Computed values

bare Mo(110), surface Mo atom (bonded to 10 Mo, and to Cl of the adsorbate; level with the adsorbate-free surface's top heavy atom; one of 4 alike) beside reacted HfCp2Cl2 (split into C10H9ClHf (on Mo), H (on Mo) and Cl (on Mo)), coverage 0.89 per nm² / PBEsol ΔSCF on r²SCAN+rVV10 geometries (remark: its lab check passed, but had no case like this; other products may be lower) / core-level Mo 3d5/2 binding energy (from the Fermi level, calibrated to one measured line) 227.70 eV / core-level Mo 3d5/2 binding-energy shift (relative to the substrate's own line) -0.20 eV